Calculated properties

Within r²SCAN-D4//ωB97X-D3(BJ), the reactant complex of the gas-phase ligand exchange InF3 + SiCl4 → InClF2 + SiCl3F (singlet) (remark: not checked against measurements) is found to have an enthalpy relative to the separated reactants at 298 K of -40.9 kJ mol⁻¹.
Within PW6B95-D3(BJ)//ωB97X-D3(BJ), the reactant complex of the gas-phase oxygen transfer Mo(EtCp)2 + N2O → MoO(EtCp)2 + N2 (spin triplet) (remark: not checked against measurements) is found to have an enthalpy relative to the separated reactants at 298 K of -10.4 kJ mol⁻¹.
the gas-phase adduct of Nb(CH3)3Cl2 with CH3OH preceding protonolysis to Nb(CH3O)(CH3)2Cl2 and CH4 (total electron spin 0) was studied in PBE0-D3(BJ)//ωB97X-D3(BJ) (remark: not checked against measurements), where its enthalpy relative to the separated reactants at 298 K equals -20.2 kJ mol⁻¹.
the product complex of the gas-phase protolysis Pt(MeCp)(CH3)3 + HBr → Pt(CH3)3Br + MeCpH (singlet; MeCpH: 1-methylcyclopentadiene) was studied in PW6B95-D3(BJ)//ωB97X-D3(BJ) (remark: not checked against measurements), where its enthalpy relative to the separated reactants at 298 K equals -43.8 kJ mol⁻¹.
Within r²SCAN-D4//ωB97X-D3(BJ), the reactant complex of the gas-phase protolysis Mo(NH2)Cl4 + NH3 → Mo(NH2)2Cl3 + HCl (doublet) (remark: not checked against measurements) is found to have an enthalpy relative to the separated reactants at 298 K of -90.1 kJ mol⁻¹.
Within PBE0-D3(BJ)//ωB97X-D3(BJ), the reactant adduct of the vapor-phase abstraction step Al(CH3)2Cl + GeH3 → Al(CH3)2 + GeH3Cl (spin-1/2 state) (remark: not checked against measurements) is found to have an enthalpy relative to the separated reactants at 298 K of -35.5 kJ mol⁻¹.
the product complex of the gas-phase protolysis Rh(C2H4)2Cp + CH3SH → Rh(C2H4)2(CH3S) + CpH (singlet) was studied in PW6B95-D3(BJ)//ωB97X-D3(BJ) (remark: not checked against measurements), where its enthalpy relative to the separated reactants at 298 K equals 50.9 kJ mol⁻¹.
the reactant adduct in the vapor-phase ligand-exchange step Sc(C2H5)Br2 + Zn(C2H5)2 → Sc(C2H5)2Br + Zn(C2H5)Br (total electron spin 0) was studied in PW6B95-D3(BJ)//ωB97X-D3(BJ) (remark: not checked against measurements), where its enthalpy relative to the separated reactants at 298 K equals -133.1 kJ mol⁻¹.
Within PW6B95-D3(BJ)//ωB97X-D3(BJ), the product complex of the gas-phase abstraction Rh(Me-amd)(CO)2 + O → Rh(CH3NC(CH3)NCH2)(CO)2 + OH (triplet; Me-amd: N,N'-dimethylacetamidinate) (remark: not checked against measurements) is found to have an enthalpy relative to the separated reactants at 298 K of -180.9 kJ mol⁻¹.
Within r²SCAN-D4//ωB97X-D3(BJ), the product-side complex on the gas-phase ligand-exchange pathway from SiH2Br2 + AlH3 to SiH3Br + AlH2Br (total electron spin 0) (remark: not checked against measurements) is found to have an enthalpy relative to the separated reactants at 298 K of -113.2 kJ mol⁻¹.
the reactant complex of the gas-phase abstraction Al(CH3CH(CH3)O)(CH3)2 + Br → Al(CH3C(CH3)O)(CH3)2 + HBr (spin-1/2 state) was studied in ωB97M-V//ωB97X-D3(BJ) (remark: not checked against measurements), where its enthalpy relative to the separated reactants at 298 K equals -114.9 kJ mol⁻¹.
Within PW6B95-D3(BJ)//ωB97X-D3(BJ), an intermediate of the gas-phase reaction Ru(cyclo[CHCHCHCHN])(EtCp) + Si(OH)3(Si(OH)3) → Ru(cyclo[CHCHCHCHN])(Si(OH)3) + Si(OH)3(cyclo[C(CH2CH3)CHCHCHCH]) (singlet, whose only reacting bonds are the old Ru-C and the new Ru-Si; second reactant: a molecular model of an oxygen vacancy, which is an Si-Si bond; surface modeled: silica) (remark: not checked against measurements) is found to have an enthalpy relative to the separated reactants at 298 K of -6.5 kJ mol⁻¹.
Within PBE0-D3(BJ)//ωB97X-D3(BJ), the exit-channel complex of the gas-phase protolysis WF6 + CH3C(O)OH ⟶ W(CH3C(O)O)F5 + HF (total electron spin 0) (remark: not checked against measurements) is found to have an enthalpy relative to the separated reactants at 298 K of 18.5 kJ mol⁻¹.
the reactant complex of the gas-phase silylation Cu(iPr-amd) + Si2Cl6 → Cu(SiCl3) + SiCl3N(C(CH3)(NCH(CH3)2))(CH(CH3)2) (singlet; iPr-amd: N,N'-diisopropylacetamidinate) was studied in PBE0-D3(BJ)//ωB97X-D3(BJ) (remark: not checked against measurements), where its enthalpy relative to the separated reactants at 298 K equals -140.1 kJ mol⁻¹.
the reactant complex of the gas-phase ligand exchange Co(tmeda)Cl2 + Zn(C2H5)2 → Co(tmeda)(C2H5)Cl + Zn(C2H5)Cl (quartet; tmeda: tetramethylethylenediamine) was studied in PBE0-D3(BJ)//ωB97X-D3(BJ) (remark: not checked against measurements), where its enthalpy relative to the separated reactants at 298 K equals -44.4 kJ mol⁻¹.
Within PW6B95-D3(BJ)//ωB97X-D3(BJ) (ωB97X-V for some structures), the gas-phase adduct of ReCl5 with N2H4 preceding protonolysis to Re(NH2NH)Cl4 and HCl (spin triplet) (remark: not checked against measurements; strong spin-orbit coupling is left out) is found to have an enthalpy relative to the separated reactants at 298 K of -123.4 kJ mol⁻¹.